Computed values

PET-OMat-S (machine-learned potential) gives rutile iridium(IV) oxide (-4.5% [001] uniaxial strain) an energy relative to the unstrained cell of 29.04 meV/atom and a uniaxial stress, positive in tension of -18.66 GPa.
Buckingham (force field) predicts that brookite titanium(IV) oxide (+3.6% [010]/[001] shear strain) has an energy relative to the unstrained cell of 6.760 meV/atom and a shear stress of 5.682 GPa.
PBE predicts that TaNbVN₃ (space group P3m1) (biaxial ε_∥ = +1.2%, (0001) plane) has an energy relative to the unstrained cell of 6.414 meV/atom and a mean in-plane stress, positive in tension of 8.356 GPa.
PBE gives NaAlTe₂ (space group I4/mcm) (+1.5% [100] uniaxial strain) an energy relative to the unstrained cell of -0.054 meV/atom and a uniaxial stress, positive in tension of -0.038 GPa.
MACE-MPA-0 (machine-learned potential) predicts that Pb2ZrTiO6 (space group Pmm2) (+2.25% biaxial strain in the (010) plane) (remark: doubtful: it relaxed to a cell whose proportions differ from the given one's by over 8%) has an energy relative to the unstrained cell of 4.994 meV/atom and a mean in-plane stress, positive in tension of 2.289 GPa.
EAM (force field) predicts that gamma-titanium monoaluminide (uniaxial strain ∥ [100]: +2%, transverse dimensions constant) has an energy relative to the unstrained cell of 4.539 meV/atom and a uniaxial stress, positive in tension of 4.152 GPa.
EAM (force field) predicts that W₅Mo₂ (space group I4/mmm) (biaxial ε_∥ = -1.2%, (001) plane) has an energy relative to the unstrained cell of 7.818 meV/atom and a mean in-plane stress, positive in tension of -6.601 GPa.
Stillinger-Weber (force field) predicts that Cd₆S₃Se₂Te (space group Cm) (+1.6% [010] uniaxial strain) has an energy relative to the unstrained cell of 1.683 meV/atom and a uniaxial stress, positive in tension of 1.246 GPa.
MACE-MPA-0 (machine-learned potential) gives indium gallium zinc oxide (space group R3m) (-1% [112̄0] uniaxial strain) an energy relative to the unstrained cell of 0.545 meV/atom and a uniaxial stress, positive in tension of -1.431 GPa.
GFN1-xTB (tight binding) gives 2H-gallium monoarsenide (+1.2% [0001] uniaxial strain) an energy relative to the unstrained cell of 1.153 meV/atom and a uniaxial stress, positive in tension of 1.261 GPa.
PBE predicts that Mg₃ZnO₄ (space group Cmmm) (biaxial ε_∥ = +1.2%, (001) plane) has an energy relative to the unstrained cell of 2.926 meV/atom and a mean in-plane stress, positive in tension of 3.938 GPa.
PBE gives Rb₂PdC₂ (space group P3̄m1) (biaxial ε_∥ = -1.5%, (0001) plane) an energy relative to the unstrained cell of 2.113 meV/atom and a mean in-plane stress, positive in tension of -0.778 GPa.
r2SCAN gives Ge₇Si (space group Cmm2) (biaxial ε_∥ = -1%, (001) plane) an energy relative to the unstrained cell of 2.880 meV/atom and a mean in-plane stress, positive in tension of -1.910 GPa.
revPBE+D3 gives CdZnO2 (space group P-4m2) (-0.75% uniaxial strain along [100]) an energy relative to the unstrained cell of 0.160 meV/atom and a uniaxial stress, positive in tension of -0.424 GPa.
PBEsol predicts that InGa₃Al₂N₆ (space group Cm) (-1% [010] uniaxial strain) has an energy relative to the unstrained cell of 1.026 meV/atom and a uniaxial stress, positive in tension of -2.732 GPa.
PBE predicts that KYAg₈ (space group C2/m) (biaxial ε_∥ = -3%, (001) plane) (remark: doubtful) has an energy relative to the unstrained cell of 3.987 meV/atom.